Compound & Symmetry & Case & Functional & Remark & Result \\
\hline
NbAs & I4_1md, #109 & suspended (001)-oriented film, 1.18 nm in thickness,, 8-atomic-layer slab, asymmetrically terminated, topmost layer Nb, 300 K, J ∥ lower-σ in-plane <100> axis & RPBE on rescaled r2SCAN geometries & not checked against measurements & ballistic conductance per unit width for a Fermi level shift of -0.2 eV 6.30 G₀/nm; ballistic conductance per unit width for a Fermi level shift of -0.1 eV 5.05 G₀/nm; ballistic conductance per unit width for a Fermi level shift of +0.1 eV 4.20 G₀/nm; ballistic conductance per unit width for a Fermi level shift of +0.2 eV 3.62 G₀/nm \\
zincblende BN & - & phosphorus on the boron site, charge-neutral & PBEsol (partly with r2SCAN force constants) + T-matrix & not checked against measurements; from a small supercell, whose images affect the defect strongly & ν_res for phonon scattering 7.8 THz \\
amorphous In-Ga-Zn oxide (In:Ga:Zn = 4:1:1) & - & O atom (neighbours Ga at 1.86 Å (which has 4 O), Zn at 2.14 Å (5 O), In at 2.24 Å (5 O), In at 2.27 Å (5 O); 3.03 Å from the defect) at an O vacancy (charge +1; the missing O was bonded to 3 In; nearest metals In at 1.8 Å, In at 2.3 Å, In at 2.7 Å, In at 3.8 Å and In at 3.9 Å) & DFT-r2SCAN & a learned potential made the glass; it may ionize in a larger cell; this form is never the stable one in HSE06 & s-orbital spin population in the atom's PAW sphere 0.009 electrons; p-projected spin density integrated over the atomic PAW sphere 0.052 electrons \\
an isolated pair of neutral He and Te atoms & - & lowest electronic state found & scalar-relativistic r2SCAN & - & HOMO level at 2.4 Å separation -5.41 eV; HOMO level at 2.6 Å separation -5.44 eV; HOMO level at 2.8 Å separation -5.45 eV; HOMO level at 3 Å separation -5.47 eV \\